Calculated properties

compound, system, method, remark, q_Bader(attacked Si) [e], Bader charge of the leaving carbon [e]
hydrogenated amorphous silicon carbon nitride (SiCN:H) with 39 at.% H (model composition Si₃₆N₂₂C₂₈H₅₄), "reaction Si-C + HCl → Si-Cl + H-C of one molecule with one Si-C bond, at one 1.91 Å bond picked as typical, with the attacked Si bonded to 1 N and 3 C, and the leaving C to 4 Si at angles of 99°, 102° and 108° to the bond, before the molecule comes", r2SCAN+rVV10, the glass is a bond-switching model, 2.85, -2.76